Relaxed structures from a DFT study of SiH3 adsorbed on Ir(111) precovered with 7.8 Cl per nm²

They can include metastable forms and reference structures, such as a clean host or a free molecule. Learned potentials proposed many of the starting structures, and made any amorphous part.

A slab (Cl8H3Ir96Si), relaxed in rev-vdW-DF2 with the first 64 atoms held:
108
Lattice="10.9144 0 0 -5.4572 9.4522 0 0 0 27.5" pbc="T T F"
Ir 1.364 0.788 6
Ir 4.093 0.788 6
Ir 6.822 0.788 6
Ir 9.55 0.788 6
Ir 0 3.151 6
Ir 2.729 3.151 6
Ir 5.457 3.151 6
Ir 8.186 3.151 6
Ir -1.364 5.514 6
Ir 1.364 5.514 6
Ir 4.093 5.514 6
Ir 6.822 5.514 6
Ir -2.729 7.877 6
Ir 0 7.877 6
Ir 2.729 7.877 6
Ir 5.457 7.877 6
Ir 0 0 8.228
Ir 2.729 0 8.228
Ir 5.457 0 8.228
Ir 8.186 0 8.228
Ir -1.364 2.363 8.228
Ir 1.364 2.363 8.228
Ir 4.093 2.363 8.228
Ir 6.822 2.363 8.228
Ir -2.729 4.726 8.228
Ir 0 4.726 8.228
Ir 2.729 4.726 8.228
Ir 5.457 4.726 8.228
Ir -4.093 7.089 8.228
Ir -1.364 7.089 8.228
Ir 1.364 7.089 8.228
Ir 4.093 7.089 8.228
Ir 0 1.575 10.456
Ir 2.729 1.575 10.456
Ir 5.457 1.575 10.456
Ir 8.186 1.575 10.456
Ir -1.364 3.938 10.456
Ir 1.364 3.938 10.456
Ir 4.093 3.938 10.456
Ir 6.822 3.938 10.456
Ir -2.729 6.301 10.456
Ir 0 6.301 10.456
Ir 2.729 6.301 10.456
Ir 5.457 6.301 10.456
Ir -4.093 8.665 10.456
Ir -1.364 8.665 10.456
Ir 1.364 8.665 10.456
Ir 4.093 8.665 10.456
Ir 1.364 0.788 12.684
Ir 4.093 0.788 12.684
Ir 6.822 0.788 12.684
Ir 9.55 0.788 12.684
Ir 0 3.151 12.684
Ir 2.729 3.151 12.684
Ir 5.457 3.151 12.684
Ir 8.186 3.151 12.684
Ir -1.364 5.514 12.684
Ir 1.364 5.514 12.684
Ir 4.093 5.514 12.684
Ir 6.822 5.514 12.684
Ir -2.729 7.877 12.684
Ir 0 7.877 12.684
Ir 2.729 7.877 12.684
Ir 5.457 7.877 12.684
Ir -0.004 0.007 14.876
Ir 1.361 2.372 14.887
Ir -2.72 4.715 14.944
Ir -0.006 4.733 14.86
Ir 2.728 4.713 14.89
Ir 5.475 4.714 14.936
Ir -4.079 7.076 14.877
Ir -1.351 7.085 14.869
Ir 1.398 7.08 14.915
Ir 4.087 7.083 14.879
Ir -2.716 9.449 14.906
Ir 8.181 0.002 14.967
Ir -1.354 2.358 14.954
Ir 4.104 2.357 14.966
Ir 6.834 2.356 14.996
Ir 0.016 9.451 14.974
Ir 0.016 6.308 17.041
Ir 5.489 6.291 17.033
Ir -4.082 8.654 16.999
Ir 0.026 1.555 17.084
Ir 2.726 1.566 17.095
Ir 1.388 3.905 17.097
Ir 4.082 3.933 17.102
Ir -2.707 6.309 17.077
Ir 2.745 6.27 17.079
Ir -1.35 8.629 17.094
Ir 4.092 8.65 17.062
Ir 8.218 1.542 17.181
Ir 5.435 1.563 17.176
Ir -1.4 3.908 17.192
Ir 6.823 3.96 17.171
Ir 1.381 8.617 17.158
H 1.524 3.765 18.729
H -1.617 3.713 18.791
Si 0.017 4.847 18.817
Cl 5.362 7.854 18.994
Cl 1.42 1.306 19.17
Cl 3.592 5.15 19.173
Cl -2.137 7.57 19.159
Cl 5.082 1.536 19.445
Cl 1.41 8.155 19.436
Cl 8.558 1.433 19.47
Cl 6.836 4.335 19.459
H 0.042 4.852 20.303

A slab (Cl8H3Ir96Si), relaxed in rev-vdW-DF2 with the first 64 atoms held:
108
Lattice="10.9144 0 0 -5.4572 9.4522 0 0 0 27.5" pbc="T T F"
Ir 1.364 0.788 6
Ir 4.093 0.788 6
Ir 6.822 0.788 6
Ir 9.55 0.788 6
Ir 0 3.151 6
Ir 2.729 3.151 6
Ir 5.457 3.151 6
Ir 8.186 3.151 6
Ir -1.364 5.514 6
Ir 1.364 5.514 6
Ir 4.093 5.514 6
Ir 6.822 5.514 6
Ir -2.729 7.877 6
Ir 0 7.877 6
Ir 2.729 7.877 6
Ir 5.457 7.877 6
Ir 0 0 8.228
Ir 2.729 0 8.228
Ir 5.457 0 8.228
Ir 8.186 0 8.228
Ir -1.364 2.363 8.228
Ir 1.364 2.363 8.228
Ir 4.093 2.363 8.228
Ir 6.822 2.363 8.228
Ir -2.729 4.726 8.228
Ir 0 4.726 8.228
Ir 2.729 4.726 8.228
Ir 5.457 4.726 8.228
Ir -4.093 7.089 8.228
Ir -1.364 7.089 8.228
Ir 1.364 7.089 8.228
Ir 4.093 7.089 8.228
Ir 0 1.575 10.456
Ir 2.729 1.575 10.456
Ir 5.457 1.575 10.456
Ir 8.186 1.575 10.456
Ir -1.364 3.938 10.456
Ir 1.364 3.938 10.456
Ir 4.093 3.938 10.456
Ir 6.822 3.938 10.456
Ir -2.729 6.301 10.456
Ir 0 6.301 10.456
Ir 2.729 6.301 10.456
Ir 5.457 6.301 10.456
Ir -4.093 8.665 10.456
Ir -1.364 8.665 10.456
Ir 1.364 8.665 10.456
Ir 4.093 8.665 10.456
Ir 1.364 0.788 12.684
Ir 4.093 0.788 12.684
Ir 6.822 0.788 12.684
Ir 9.55 0.788 12.684
Ir 0 3.151 12.684
Ir 2.729 3.151 12.684
Ir 5.457 3.151 12.684
Ir 8.186 3.151 12.684
Ir -1.364 5.514 12.684
Ir 1.364 5.514 12.684
Ir 4.093 5.514 12.684
Ir 6.822 5.514 12.684
Ir -2.729 7.877 12.684
Ir 0 7.877 12.684
Ir 2.729 7.877 12.684
Ir 5.457 7.877 12.684
Ir 10.907 0.002 14.882
Ir -1.337 2.347 14.939
Ir 4.087 2.338 14.91
Ir 1.36 2.374 14.881
Ir -2.704 4.704 14.891
Ir 0.015 4.746 14.866
Ir 2.74 4.719 14.926
Ir 5.463 4.723 14.915
Ir -4.081 7.081 14.872
Ir -1.375 7.084 14.918
Ir 1.385 7.091 14.945
Ir 4.077 7.08 14.903
Ir -2.729 9.434 14.926
Ir 6.844 2.353 14.954
Ir 0.01 9.441 14.975
Ir 2.721 9.45 14.973
Ir 5.439 6.277 17.029
Ir -4.079 8.625 17.029
Ir 0.027 1.559 17.087
Ir 2.708 1.558 17.069
Ir 5.443 1.575 17.113
Ir -1.341 3.911 17.134
Ir 1.425 3.919 17.117
Ir 4.121 3.902 17.09
Ir 6.873 3.943 17.078
Ir -2.719 6.272 17.079
Ir -0.001 6.331 17.076
Ir -1.386 8.636 17.147
Ir 4.083 8.663 17.073
Ir 8.215 1.578 17.173
Ir 2.758 6.272 17.156
Ir 1.361 8.657 17.185
H 1.675 3.786 18.721
H -1.445 3.702 18.751
Si 0.095 4.878 18.84
Cl 5.385 7.9 18.981
Cl 1.314 1.361 19.169
Cl 4.796 2.723 19.16
Cl 7.305 5.212 19.154
Cl -1.753 8.468 19.431
Cl 8.419 1.711 19.49
Cl 2.893 5.96 19.494
Cl 1.322 8.632 19.461
H 0.037 4.773 20.321

A slab (Cl8H3Ir96Si), relaxed in rev-vdW-DF2 with the first 64 atoms held:
108
Lattice="10.9144 0 0 -5.4572 9.4522 0 0 0 27.5" pbc="T T F"
Ir 1.364 0.788 6
Ir 4.093 0.788 6
Ir 6.822 0.788 6
Ir 9.55 0.788 6
Ir 0 3.151 6
Ir 2.729 3.151 6
Ir 5.457 3.151 6
Ir 8.186 3.151 6
Ir -1.364 5.514 6
Ir 1.364 5.514 6
Ir 4.093 5.514 6
Ir 6.822 5.514 6
Ir -2.729 7.877 6
Ir 0 7.877 6
Ir 2.729 7.877 6
Ir 5.457 7.877 6
Ir 0 0 8.228
Ir 2.729 0 8.228
Ir 5.457 0 8.228
Ir 8.186 0 8.228
Ir -1.364 2.363 8.228
Ir 1.364 2.363 8.228
Ir 4.093 2.363 8.228
Ir 6.822 2.363 8.228
Ir -2.729 4.726 8.228
Ir 0 4.726 8.228
Ir 2.729 4.726 8.228
Ir 5.457 4.726 8.228
Ir -4.093 7.089 8.228
Ir -1.364 7.089 8.228
Ir 1.364 7.089 8.228
Ir 4.093 7.089 8.228
Ir 0 1.575 10.456
Ir 2.729 1.575 10.456
Ir 5.457 1.575 10.456
Ir 8.186 1.575 10.456
Ir -1.364 3.938 10.456
Ir 1.364 3.938 10.456
Ir 4.093 3.938 10.456
Ir 6.822 3.938 10.456
Ir -2.729 6.301 10.456
Ir 0 6.301 10.456
Ir 2.729 6.301 10.456
Ir 5.457 6.301 10.456
Ir -4.093 8.665 10.456
Ir -1.364 8.665 10.456
Ir 1.364 8.665 10.456
Ir 4.093 8.665 10.456
Ir 1.364 0.788 12.684
Ir 4.093 0.788 12.684
Ir 6.822 0.788 12.684
Ir 9.55 0.788 12.684
Ir 0 3.151 12.684
Ir 2.729 3.151 12.684
Ir 5.457 3.151 12.684
Ir 8.186 3.151 12.684
Ir -1.364 5.514 12.684
Ir 1.364 5.514 12.684
Ir 4.093 5.514 12.684
Ir 6.822 5.514 12.684
Ir -2.729 7.877 12.684
Ir 0 7.877 12.684
Ir 2.729 7.877 12.684
Ir 5.457 7.877 12.684
Ir -0.003 0.004 14.867
Ir 8.199 0.011 14.873
Ir 1.356 2.36 14.917
Ir 4.103 2.371 14.866
Ir 6.835 2.376 14.94
Ir 2.717 4.738 14.887
Ir 5.464 4.722 14.939
Ir -4.081 7.083 14.941
Ir 1.359 7.087 14.937
Ir 4.101 7.088 14.86
Ir -2.73 9.442 14.873
Ir 0.009 9.442 14.874
Ir -1.343 2.355 14.986
Ir -0.002 4.716 14.966
Ir 8.178 4.73 14.958
Ir -1.359 7.069 14.965
Ir 2.732 1.562 17.006
Ir 5.456 1.59 17.032
Ir 4.104 8.668 17.001
Ir 8.179 1.552 17.112
Ir 4.081 3.944 17.063
Ir 1.399 3.952 17.098
Ir 2.748 6.337 17.057
Ir 5.449 6.316 17.073
Ir -4.109 8.684 17.056
Ir -1.352 8.652 17.064
Ir 1.391 8.673 17.064
Ir 6.792 3.928 17.157
Ir -1.371 3.976 17.243
Ir -2.747 6.341 17.16
Ir 0.035 6.324 17.159
Ir -0.005 1.57 17.331
H -1.652 4.444 18.783
Cl 4.157 0.708 18.991
Cl 7.526 0.278 19.139
Cl 2.791 3.801 19.125
Cl 4.169 6.839 19.081
Cl 0.773 0.23 19.232
Si -0.745 2.842 19.228
Cl 6.51 3.737 19.451
Cl 0.355 6.455 19.454
Cl -2.923 6.659 19.451
H 9.136 2.226 20.1
H 0.319 3.395 20.107

A slab (Cl8H3Ir96Si), relaxed in rev-vdW-DF2 with the first 64 atoms held:
108
Lattice="10.9144 0 0 -5.4572 9.4522 0 0 0 27.5" pbc="T T F"
Ir 1.364 0.788 6
Ir 4.093 0.788 6
Ir 6.822 0.788 6
Ir 9.55 0.788 6
Ir 0 3.151 6
Ir 2.729 3.151 6
Ir 5.457 3.151 6
Ir 8.186 3.151 6
Ir -1.364 5.514 6
Ir 1.364 5.514 6
Ir 4.093 5.514 6
Ir 6.822 5.514 6
Ir -2.729 7.877 6
Ir 0 7.877 6
Ir 2.729 7.877 6
Ir 5.457 7.877 6
Ir 0 0 8.228
Ir 2.729 0 8.228
Ir 5.457 0 8.228
Ir 8.186 0 8.228
Ir -1.364 2.363 8.228
Ir 1.364 2.363 8.228
Ir 4.093 2.363 8.228
Ir 6.822 2.363 8.228
Ir -2.729 4.726 8.228
Ir 0 4.726 8.228
Ir 2.729 4.726 8.228
Ir 5.457 4.726 8.228
Ir -4.093 7.089 8.228
Ir -1.364 7.089 8.228
Ir 1.364 7.089 8.228
Ir 4.093 7.089 8.228
Ir 0 1.575 10.456
Ir 2.729 1.575 10.456
Ir 5.457 1.575 10.456
Ir 8.186 1.575 10.456
Ir -1.364 3.938 10.456
Ir 1.364 3.938 10.456
Ir 4.093 3.938 10.456
Ir 6.822 3.938 10.456
Ir -2.729 6.301 10.456
Ir 0 6.301 10.456
Ir 2.729 6.301 10.456
Ir 5.457 6.301 10.456
Ir -4.093 8.665 10.456
Ir -1.364 8.665 10.456
Ir 1.364 8.665 10.456
Ir 4.093 8.665 10.456
Ir 1.364 0.788 12.684
Ir 4.093 0.788 12.684
Ir 6.822 0.788 12.684
Ir 9.55 0.788 12.684
Ir 0 3.151 12.684
Ir 2.729 3.151 12.684
Ir 5.457 3.151 12.684
Ir 8.186 3.151 12.684
Ir -1.364 5.514 12.684
Ir 1.364 5.514 12.684
Ir 4.093 5.514 12.684
Ir 6.822 5.514 12.684
Ir -2.729 7.877 12.684
Ir 0 7.877 12.684
Ir 2.729 7.877 12.684
Ir 5.457 7.877 12.684
Ir 5.472 0.006 14.86
Ir -1.345 2.354 14.932
Ir 1.369 2.376 14.876
Ir 4.103 2.371 14.938
Ir 0 4.729 14.878
Ir 2.734 4.718 14.942
Ir -4.081 7.076 14.934
Ir -1.379 7.085 14.887
Ir 1.372 7.08 14.896
Ir 4.09 7.066 14.912
Ir -5.454 9.449 14.88
Ir -2.717 9.442 14.892
Ir 2.75 9.436 14.941
Ir 6.851 2.375 14.966
Ir -2.73 4.728 14.951
Ir 5.471 4.715 14.981
Ir 2.755 1.569 17.049
Ir -4.053 8.652 17.032
Ir 8.239 1.537 17.139
Ir 0.013 1.571 17.058
Ir 5.473 1.552 17.075
Ir -1.348 3.92 17.104
Ir -2.704 6.322 17.137
Ir -0.011 6.303 17.053
Ir 2.719 6.302 17.114
Ir 5.45 6.285 17.104
Ir 1.366 8.65 17.06
Ir 4.094 8.623 17.09
Ir -1.326 8.652 17.051
Ir 1.376 3.915 17.188
Ir 4.099 3.905 17.168
Ir 6.853 3.934 17.192
H -1.46 3.803 18.695
H 1.518 3.583 18.776
Cl 5.435 0.052 19.049
Cl 1.462 0.851 19.021
Si 0.538 5.232 19.014
Cl 5.065 7.545 19.125
Cl 8.56 1.192 19.42
Cl -2.511 6.771 19.425
Cl 3.949 3.538 19.459
Cl 6.921 3.962 19.475
Cl 2.241 6.358 19.719
H -0.099 4.791 20.278

A slab (Cl8H3Ir96Si), relaxed in rev-vdW-DF2 with the first 64 atoms held:
108
Lattice="10.9144 0 0 -5.4572 9.4522 0 0 0 27.5" pbc="T T F"
Ir 1.364 0.788 6
Ir 4.093 0.788 6
Ir 6.822 0.788 6
Ir 9.55 0.788 6
Ir 0 3.151 6
Ir 2.729 3.151 6
Ir 5.457 3.151 6
Ir 8.186 3.151 6
Ir -1.364 5.514 6
Ir 1.364 5.514 6
Ir 4.093 5.514 6
Ir 6.822 5.514 6
Ir -2.729 7.877 6
Ir 0 7.877 6
Ir 2.729 7.877 6
Ir 5.457 7.877 6
Ir 0 0 8.228
Ir 2.729 0 8.228
Ir 5.457 0 8.228
Ir 8.186 0 8.228
Ir -1.364 2.363 8.228
Ir 1.364 2.363 8.228
Ir 4.093 2.363 8.228
Ir 6.822 2.363 8.228
Ir -2.729 4.726 8.228
Ir 0 4.726 8.228
Ir 2.729 4.726 8.228
Ir 5.457 4.726 8.228
Ir -4.093 7.089 8.228
Ir -1.364 7.089 8.228
Ir 1.364 7.089 8.228
Ir 4.093 7.089 8.228
Ir 0 1.575 10.456
Ir 2.729 1.575 10.456
Ir 5.457 1.575 10.456
Ir 8.186 1.575 10.456
Ir -1.364 3.938 10.456
Ir 1.364 3.938 10.456
Ir 4.093 3.938 10.456
Ir 6.822 3.938 10.456
Ir -2.729 6.301 10.456
Ir 0 6.301 10.456
Ir 2.729 6.301 10.456
Ir 5.457 6.301 10.456
Ir -4.093 8.665 10.456
Ir -1.364 8.665 10.456
Ir 1.364 8.665 10.456
Ir 4.093 8.665 10.456
Ir 1.364 0.788 12.684
Ir 4.093 0.788 12.684
Ir 6.822 0.788 12.684
Ir 9.55 0.788 12.684
Ir 0 3.151 12.684
Ir 2.729 3.151 12.684
Ir 5.457 3.151 12.684
Ir 8.186 3.151 12.684
Ir -1.364 5.514 12.684
Ir 1.364 5.514 12.684
Ir 4.093 5.514 12.684
Ir 6.822 5.514 12.684
Ir -2.729 7.877 12.684
Ir 0 7.877 12.684
Ir 2.729 7.877 12.684
Ir 5.457 7.877 12.684
Ir 0.011 0.006 14.942
Ir 8.21 0.002 14.89
Ir 4.089 2.37 14.875
Ir 6.836 2.361 14.91
Ir 2.725 4.719 14.948
Ir 5.467 4.726 14.886
Ir -4.084 7.077 14.883
Ir -1.348 7.076 14.938
Ir 1.363 7.078 14.947
Ir 4.09 7.087 14.857
Ir -2.737 9.449 14.88
Ir 0.012 9.439 14.868
Ir -1.352 2.363 14.965
Ir 1.354 2.369 14.96
Ir -2.714 4.72 14.959
Ir 0.011 4.722 14.974
Ir 5.459 1.576 17.001
Ir 5.454 6.299 17.011
Ir -1.334 8.658 17.037
Ir 2.726 1.569 17.057
Ir 8.203 1.557 17.105
Ir 4.126 3.947 17.08
Ir 6.832 3.942 17.112
Ir -2.738 6.295 17.105
Ir 2.748 6.303 17.077
Ir -4.084 8.637 17.074
Ir 4.124 8.637 17.054
Ir 1.389 8.671 17.067
Ir 0.012 1.558 17.169
Ir -1.389 3.937 17.195
Ir 1.393 3.93 17.166
Ir 0.007 6.314 17.168
Cl 3.994 0.77 18.993
Cl 7.381 0.445 19.116
Cl 3.897 7.129 19.073
Cl -3.474 7.47 19.129
Cl 5.531 3.918 19.151
Cl 0.057 1.144 19.446
Cl 1.958 3.92 19.406
Cl 0.066 6.714 19.444
Si -1.791 3.932 19.619
H 8.35 2.738 20.064
H -2.584 5.116 20.059
H -0.473 3.943 20.306

A slab (Cl8Ir96), relaxed in rev-vdW-DF2 with the first 64 atoms held:
104
Lattice="10.9144 0 0 -5.4572 9.4522 0 0 0 27.5" pbc="T T F"
Ir 1.364 0.788 6
Ir 4.093 0.788 6
Ir 6.822 0.788 6
Ir 9.55 0.788 6
Ir 0 3.151 6
Ir 2.729 3.151 6
Ir 5.457 3.151 6
Ir 8.186 3.151 6
Ir -1.364 5.514 6
Ir 1.364 5.514 6
Ir 4.093 5.514 6
Ir 6.822 5.514 6
Ir -2.729 7.877 6
Ir 0 7.877 6
Ir 2.729 7.877 6
Ir 5.457 7.877 6
Ir 0 0 8.228
Ir 2.729 0 8.228
Ir 5.457 0 8.228
Ir 8.186 0 8.228
Ir -1.364 2.363 8.228
Ir 1.364 2.363 8.228
Ir 4.093 2.363 8.228
Ir 6.822 2.363 8.228
Ir -2.729 4.726 8.228
Ir 0 4.726 8.228
Ir 2.729 4.726 8.228
Ir 5.457 4.726 8.228
Ir -4.093 7.089 8.228
Ir -1.364 7.089 8.228
Ir 1.364 7.089 8.228
Ir 4.093 7.089 8.228
Ir 0 1.575 10.456
Ir 2.729 1.575 10.456
Ir 5.457 1.575 10.456
Ir 8.186 1.575 10.456
Ir -1.364 3.938 10.456
Ir 1.364 3.938 10.456
Ir 4.093 3.938 10.456
Ir 6.822 3.938 10.456
Ir -2.729 6.301 10.456
Ir 0 6.301 10.456
Ir 2.729 6.301 10.456
Ir 5.457 6.301 10.456
Ir -4.093 8.665 10.456
Ir -1.364 8.665 10.456
Ir 1.364 8.665 10.456
Ir 4.093 8.665 10.456
Ir 1.364 0.788 12.684
Ir 4.093 0.788 12.684
Ir 6.822 0.788 12.684
Ir 9.55 0.788 12.684
Ir 0 3.151 12.684
Ir 2.729 3.151 12.684
Ir 5.457 3.151 12.684
Ir 8.186 3.151 12.684
Ir -1.364 5.514 12.684
Ir 1.364 5.514 12.684
Ir 4.093 5.514 12.684
Ir 6.822 5.514 12.684
Ir -2.729 7.877 12.684
Ir 0 7.877 12.684
Ir 2.729 7.877 12.684
Ir 5.457 7.877 12.684
Ir -0.002 0.005 14.881
Ir 9.544 2.344 14.926
Ir 1.368 2.36 14.876
Ir -0.001 4.724 14.875
Ir 2.74 4.721 14.874
Ir 5.471 4.719 14.94
Ir 8.177 4.725 14.925
Ir -4.085 7.08 14.873
Ir -1.354 7.093 14.874
Ir 1.385 7.098 14.916
Ir 4.088 7.086 14.887
Ir -2.721 9.449 14.918
Ir 5.469 0.006 14.972
Ir 8.183 0.003 14.962
Ir 4.109 2.355 14.957
Ir 6.824 2.357 14.989
Ir 1.329 3.956 17.024
Ir 0.025 6.265 17.042
Ir 5.484 6.291 17.045
Ir -4.086 8.66 17.017
Ir 0.023 1.606 17.089
Ir 2.716 1.586 17.09
Ir -1.337 3.946 17.056
Ir 4.076 3.939 17.09
Ir 6.841 3.967 17.149
Ir -2.668 6.284 17.087
Ir 2.722 6.264 17.082
Ir -1.357 8.639 17.092
Ir 1.383 8.629 17.14
Ir 4.095 8.66 17.064
Ir 5.434 1.57 17.178
Ir 8.225 1.569 17.158
Cl 5.402 7.87 18.991
Cl 1.403 1.664 19.141
Cl 3.255 4.964 19.129
Cl -2.016 7.501 19.132
Cl 5.121 1.554 19.449
Cl 8.63 1.591 19.423
Cl 6.891 4.382 19.418
Cl 1.408 8.125 19.396
